Computed values

Formula  Space group  Case  Theory  Mean density of states in a window of roughly ±0.4 eV centred on EF [states/eV per atom]
Ca₂Zn₃Ga₄Al  P4̄m2  neutral antisite Zn on the Ga sublattice (site 2 of 3), 40-atom supercell  LDA  0.300
Ba₃Mg₂Zn  P4/mmm  -  r2SCAN  0.887
Heusler LiNi₂Ge  Fm3̄m  neutral vacant Ge site, 32-atom supercell  HSE06  0.455
YAuSi  P6₃mc  neutral vacant Au site, 24-atom supercell  MS0  0.417
Ti2RhPtGa2  P-6m2  -  r2SCAN  0.598
In₄Ga₂As₃Sb₃  Pm  neutral antisite Ga on the As sublattice (site 2 of 3), 24-atom supercell  HSE06  0.148
Sn3Sb2As  I4/mmm  neutral Sb vacancy, 30-atom cell  HSE06  0.398
Co3NiP4  Pm  -  LDA  0.561
Ta8Pd  I4/mmm  -  HSE06  0.651
NiIn₃  P4₂/mnm  Cd substituting for In (6-fold site), sublattice concentration 1/24  r2SCAN  0.449
TaMoS₄  R3m  neutral vacant S site (site 2 of 4), 24-atom supercell  vdW-DF-C09  0.219
4H hexagonal metallic silver  -  -  r2SCAN+SOC  0.248
SrCa₂Au  P4/mmm  neutral vacant Ca site, 32-atom supercell  OFR2  0.899
PtAg₁₅  P6̄m2  neutral vacant Ag site (site 4 of 5), 32-atom supercell  PBEsol  0.304
Y3Ag2Al7  C2/m  -  GAM  0.369
Nb₃GaC  Cmcm  -  optB88-vdW  0.461